Calculated properties

Crystal, Case, Theory, Remark, Result
pair of neutral Ne and Cd atoms in vacuum, "lowest electronic state found, relative to the separate atoms", scalar-relativistic CCSD(T), not checked against measurements, interaction energy at a separation of 1.1 Å 56.26 eV; interaction energy at a separation of 1.2 Å 35.98 eV; interaction energy at a separation of 1.3 Å 23.08 eV; interaction energy at a separation of 1.4 Å 14.94 eV; interaction energy at a separation of 1.5 Å 9.800 eV; interaction energy at a separation of 1.6 Å 6.538 eV
pair of neutral Zn and Ba atoms in vacuum, "lowest electronic state found, relative to the separate atoms", scalar-relativistic ωB97M-V, not checked against measurements, interaction energy at a separation of 0.3 Å 9905.6 eV; interaction energy at a separation of 0.35 Å 6684.1 eV; interaction energy at a separation of 0.4 Å 4676.8 eV; interaction energy at a separation of 0.45 Å 3282.1 eV; interaction energy at a separation of 0.5 Å 2357.9 eV; interaction energy at a separation of 0.6 Å 1314.9 eV